Simulation summary

[MACE-MPA-0 (machine-learned potential)] ordered In0.75Al0.25As [Pmm2, No. 25]: volume per atom = 27.9 Å3/atom